compound, symmetry, case, functional, remark, net spin moment of the cell [μB], largest spin moment on one atom [μB]
In2Ga2SSe3, P3m1, "neutral Ga vacancy (site 2 of 4), 48-atom cell", DFT (LDA), doubtful, 0.000, 0.000
La2S2Po, "P-3m1, no. 164", "Sb_Po, on 1 of 6 sublattice sites", DFT-PBEsol, doubtful, 0.433, 0.087
Bi2S3, P-1, "neutral Bi vacancy (site 3 of 3), 30-atom cell", DFT-PBEsol, doubtful, 0.329, 0.053
Ga3NPAs, P3m1, "neutral H interstitial, 48-atom cell", PBE0, doubtful, 0.000, 0.000